First-principles data

LDA+SOC run on FrCdI2Cl (P4/mmm, No. 123) (remark: doubtful: the cell and its end members may not have kept one structure) finished: FrCdCl3–FrCdI3 mixing energy (Pm-3m endmembers as reference) = 23.08 meV atom⁻¹